{"compound": "LN-type zinc metatitanate", "method": "r2SCANh", "static relative permittivity": 32.6, "expt.": "ZnTiO3 (R-3): static permittivity 19 (microwave dielectric resonator)"}
{"compound": "YSc4O", "space_group": "Cmcm", "system": "(110) surface", "method": "r2SCAN+rVV10", "work function [eV]": 2.99}
{"compound": "orthorhombic CsNaCaI4", "space_group": "Pnma", "method": "r2SCAN", "V/N [Å³ per atom]": 43.0}
{"compound": "rhombohedral Cu9Au5", "space_group": "R-3m", "system": "(01-12) surface plane", "method": "r2SCAN", "γ_surf [J/m2]": 1.09}